SbS2 [C2/m], started as C2/m by r2SCAN+D3(BJ) → minimum pair distance r$_{min}$ around Sb sites 2.464 Å